First-principles data

1. orthorhombic Li6TiSi (Pmn21, orthorhombic): r²SCAN (remark: the magnetic order is undecided) net magnetic moment μ 0.00 μB/atom
2. orthorhombic NiCrO4 (Cmcm, orthorhombic): r²SCAN net magnetic moment μ 0.00 μB/atom
3. monoclinic Fe9Sn (C2/m, monoclinic): r²SCAN net magnetic moment μ 2.34 μB/atom
4. tetragonal Ba2Mn3Sb2O2 (I4/mmm, tetragonal): r²SCAN net magnetic moment μ 0.00 μB/atom
5. monoclinic CuPt2ScO6 (Cm, monoclinic): r²SCAN net magnetic moment μ 0.00 μB/atom
6. orthorhombic Nb3MnC (Cmcm, orthorhombic): r²SCAN net magnetic moment μ 0.00 μB/atom
7. rhombohedral Ti5Ta4N7 (R-3m, rhombohedral): r²SCAN net magnetic moment μ 0.00 μB/atom
8. tetragonal SrNiAg (I4/mmm, tetragonal): r²SCAN net magnetic moment μ 0.00 μB/atom